(010) Sr2AuIn3 surface (Cm, #8), film thickness 4.9 Å by hybrid DFT (HSE06) (remark: doubtful: it includes the strain energy of another functional's geometry) → surface formation energy 0.71 J/m^2
CsRb2Ag3Sb2 (R-3m, #166) by PET-MAD-S 1.6 (machine-learned potential) → shear modulus (VRH average) 8.29 GPa, VRH-averaged elastic modulus E 21.56 GPa, elastic stiffness c11 27.66 GPa, elastic stiffness c12 12.09 GPa, elastic stiffness c13 12.80 GPa, elastic stiffness c33 32.23 GPa
Bi4Si3O12 (I-43d), B substituting for Si, 1 in 6 by DFT-PBEsol → total spin magnetic moment of the cell 0.991 Bohr magnetons, maximum local spin moment 0.102 Bohr magnetons
(111) YbPt3 surface (Pm-3m, #221), film thickness 9.3 Å by DFT (r2SCAN) (remark: doubtful) → ⟨dNN⟩ 2.816 Å, height difference between the highest and lowest nuclei in the film 7.668 Å, shortest interatomic distance 2.798 Å
(11-20) CaHSBr surface (P6_3mc, #186), film thickness 4.3 Å by DFT (LDA) → electron affinity (EA) 3.01 eV
RuCoCu2 (P4/mmm, #123), Pt_{Co}, 1-in-9 replacement by DFT-PBEsol → ΔE_sub -0.69 eV
Ta2Rh3 (Fdd2, #43) by DFT-PBEsol → mean atomic volume 15.2 Å3/atom
SrPbTeO6 (P312, #149), H_{i}[0], supercell of 27 atoms by AM05 → calculated widest DOS gap near the Fermi level EF 1.466 eV, calculated occupied-unoccupied gap 0.000 eV